DFT results

1. amorphous InGaZnO4, Ga atom (neighbours O at 1.81, 1.85 and 1.88 Å; H at 1.60 Å; nearest metal Ga at 2.90 Å; 1.6 Å from the defect) at an O vacancy holding one H (charge +1; as H on metal; the missing O was bonded to 1 In, 2 Ga and 1 Zn; nearest metals Ga at 1.8 Å, Zn at 2.1 Å, In at 2.3 Å, Ga at 2.3 Å and Ga at 3.4 Å): LAK on r2SCAN geometries (remark: such values missed their lab check; a learned potential made the glass) quadrupole coupling C_Q of ⁷¹Ga 8.5 MHz, field-gradient asymmetry η 0.44